DFT results

Within r²SCAN, an As dopant on a Zn site in ZnO (charge +3, atom: O with 1 As at 1.72 Å and 3 Zn at 2.21 to 2.24 Å, 1.7 Å from the defect) is found to have a net Bader charge on O in the ground state of -1.20 e and a Bader charge difference Δq of O (defective minus pristine crystal) of 0.07 e.
Within ωB97M-V//ωB97X-D3(BJ), the gas-phase dissociation Si(O)MeCl → SiOCl + CH3 (remark: not checked against measurements) is found to have a ΔE_diss(0 K) of 3.70 eV.
Within scalar-relativistic MP2, an isolated neutral Cl–Kr atom pair (lowest-energy electronic solution found, head-on encounter, energy as E_CM) (remark: not checked against measurements) is found to have a r_min at 1 eV of 2.286 angstrom, a r_min at 3 eV of 2.005 angstrom, a r_min at 10 eV of 1.676 angstrom, a r_min at 30 eV of 1.358 angstrom, a r_min at 100 eV of 1.056 angstrom and a r_min at 300 eV of 0.780 angstrom.
the reaction cyclo[CH(SiH)CHCHCHCH]* → (Cp)* + SiH* on Sc/Si-terminated ScSi(010) (axes c < a < b) was studied in harmonic transition-state theory on r²SCAN+rVV10//rev-vdW-DF2 (remark: the same calculation in rev-vdW-DF2 missed its lab check on barriers; the program warned about an electronic state; the saddle has no imaginary mode on a rigid slab), where its log10(k_f/s⁻¹) at 200 °C equals 9.3, its log10(k_f/s⁻¹) at 300 °C equals 9.9, its log10(k_f/s⁻¹) at 400 °C equals 10.2 and its log10(k_rev/s⁻¹) at 300 °C, per site at unit coverages equals -3.2.
CH2CHO* → CHCHO* + H* on W(110) was studied in harmonic transition-state theory on RPBE//rev-vdW-DF2, where its log10(k_f/s⁻¹) at 200 °C equals 9.2, its log10(k_f/s⁻¹) at 300 °C equals 9.9, its log10(k_f/s⁻¹) at 400 °C equals 10.4 and its log10(k_rev/s⁻¹) at 300 °C, per site at unit coverages equals 4.3.
Within harmonic transition-state theory on r²SCAN+rVV10//rev-vdW-DF2, the reaction cyclo[CCCHCHCHCH]* → CCHCHCHCHC* on Mo(110) (remark: the same calculation in rev-vdW-DF2 missed its lab check on barriers) is found to have a log10(k_f/s⁻¹) at 200 °C of 4.4, a log10(k_f/s⁻¹) at 300 °C of 5.8, a log10(k_f/s⁻¹) at 400 °C of 6.7 and a log10(k_rev/s⁻¹) at 300 °C of 0.0.
Si on Al's site next to a vacancy of Al in α-Al2O3 (R-3c) (charge -2, C3 symmetry, atom: the defect's Si, with 6 O as neighbours) was studied in r²SCAN, where its largest principal self-force constant with all other atoms frozen equals 28.8 eV/Å², its on-site IFC (intermediate axis, other atoms fixed) equals 28.7 eV/Å² and its smallest eigenvalue of the on-site force-constant matrix with all other atoms held fixed equals 22.8 eV/Å².
Within LC-ωPBE-D3(BJ)/SMD//B3LYP-D4, the cleavage of the Si–O bond by aqueous H2F3⁻ in the Si(OH)3-OSi(OH)3 cluster model of SiO2 (3 additional explicit water molecules, 1 M etchant, associative mechanism) (remark: this method missed its lab check) is found to have a reactant-complex free energy at 25 °C, referenced to the free reactants of 2.7 kJ mol⁻¹, a Gibbs free energy change at 25 °C from the separated reactants to transition state 1 (Si-F bond-forming step) of 37.3 kJ mol⁻¹, a G(adduct intermediate) − G(separated reactants) at 25 °C of 23.6 kJ mol⁻¹, a Gibbs free energy ΔG at 25 °C of the second transition state, in which the Si–O bond breaks and H is transferred, referenced to infinitely separated reactants of 40.0 kJ mol⁻¹ and a Gibbs free energy of the product complex relative to the separated reactants at 25 °C of -5.1 kJ mol⁻¹.
an isolated pair of neutral Ne and Co atoms (lowest electronic state found, the interaction energy over the bare nuclei's repulsion) was studied in scalar-relativistic r²SCAN (remark: not checked against measurements), where its interatomic screening function at 0.45 Å separation equals 0.0845, its interatomic screening function at 0.5 Å separation equals 0.0674 and its interatomic screening function at 0.6 Å separation equals 0.0447.
Within HSE, the N interstitial in β-Ga2O3 (total spin moment of 1 μB in the 0 charge state and 0 μB in the -1 charge state, with a metastable structure in the 0 charge state) (remark: the host also self-traps holes; such energies were too low in their lab check) is found to have a vertical emission energy for recombination of a valence band hole with the defect in charge state -1 of 1.17 eV.
Within r²SCAN, a Zn atom (bonded to 4 O; 3.10 Å from the defect) at interstitial H (charge -1; as H on metal; nearest metals Ga at 1.6 Å, In at 2.9 Å, Zn at 2.9 Å, In at 3.1 Å and Zn at 3.1 Å) in amorphous InGaZnO4 with a low mass density of 4.75 g cm⁻³ (remark: not checked against measurements; a learned potential made the glass; the structure isn't a minimum in HSE06; usually not the lowest form at this charge; includes a lasting rearrangement of the glass; without the cell's charged background, about 0.2 eV higher per unit of positive charge; with the core hole its sign may differ) is found to have an initial-state Zn 1s core-level shift (CLS) from the mean Zn binding energy in the defect-free film of -0.49 eV and an initial-state chemical shift of the Zn 1s XPS binding energy from the same atom's defect-free value of -0.07 eV.
an isolated neutral Al–Ge atom pair (sign convention: + for a positive Ge end, state: lowest found) was studied in scalar-relativistic r²SCAN, where its electric dipole moment at an internuclear distance of 0.2 Å equals -0.13 D, its electric dipole moment at an internuclear distance of 0.25 Å equals -0.55 D, its electric dipole moment at an internuclear distance of 0.3 Å equals 0.27 D, its electric dipole moment at an internuclear distance of 0.35 Å equals 0.59 D, its electric dipole moment at an internuclear distance of 0.4 Å equals 0.34 D and its electric dipole moment at an internuclear distance of 0.45 Å equals 0.59 D.
Within HSE06 on r²SCAN+rVV10 geometries, a free-standing (111) film of 3 cation layers cut from polar orthorhombic (Pca21) HfO2 (polar axis c, with 1 × (OH⁻ added on the positive face and H⁺ added on the negative face) per 45 Å² cell) (remark: not checked against measurements) is found to have a surface energy (mean of both faces, relative to the crystal and free H2O at 0 K) of 0.97 J m⁻², an energy measured from the monoclinic (P21/c) bulk and a reservoir of free H2O at 0 K of 527.8 meV per cation, a polymorph energy of the bulk from which the slab was cut, measured from the monoclinic (P21/c) bulk of 72.4 meV per cation and an E(products) − E(reactants) per pair of charges put on the faces when the bare slab takes up H2O of -1.740 eV.
Within r²SCAN, a Ga atom (bonded to 4 O; 3.39 Å from the defect) at an O vacancy holding one H (charge -1; as H on metal; the missing O was bonded to 1 In and 2 Ga; nearest metals Ga at 1.9 Å, In at 2.0 Å, Ga at 2.4 Å, Ga at 3.4 Å and Ga at 3.6 Å) in indium gallium oxide (amorphous, 1 In per 5 Ga) (remark: not checked against measurements; a learned potential made the glass; metals trap two of the electrons, and in HSE06 such forms are almost never as stable as charge +1; without the cell's charged background, about 0.2 eV higher per unit of positive charge; with the core hole its sign may differ) is found to have an initial-state Ga 1s core-level shift (CLS) from the mean Ga binding energy in the defect-free film of 0.16 eV and an initial-state chemical shift of the Ga 1s XPS binding energy from the same atom's defect-free value of 0.08 eV.
A Zn atom (bonded to 4 O; 2.97 Å from the defect) at an O vacancy holding one H (charge +1; as H on metal; the missing O was bonded to 1 In, 1 Ga and 2 Zn; nearest metals Ga at 1.8 Å, Zn at 2.0 Å, In at 2.1 Å, Zn at 2.7 Å and Zn at 3.0 Å) in In-Ga-Zn oxide (amorphous, 5:1:6 metal atomic ratio) was studied in LAK on r²SCAN geometries (remark: such values missed their lab check; a learned potential made the glass), where its ⁶⁷Zn quadrupole coupling constant (C_Q) equals 22.5 MHz.
The initial uptake of MoCl5 after the inhibitor butanal (100 Pa; a layer with a one-molecule gap in each cell wherever it stays) on bare Ru(0001) versus amorphous SiO2 with 4.1 OH per nm² (precursor at 10 Pa) was studied in transition-state theory on rev-vdW-DF2//r²SCAN+rVV10 (no better than guessing on published processes) (remark: this method missed its lab check on sticking probabilities; first steps on ideal surfaces, not a film's selectivity; one patch of a glass that a learned potential made; the slab has a lower form; this approach missed its lab check on selectivity; uptake on Ru(0001) may be too high; uptake on SiO2 may be too low), where its log10 of the Ru(0001)/SiO2 uptake rate ratio at 250 °C equals 2.0, its log10 of the Ru(0001)/SiO2 uptake rate ratio at 400 °C equals 2.5 and its log10 of the Ru(0001)/SiO2 uptake rate ratio at 550 °C equals 2.8.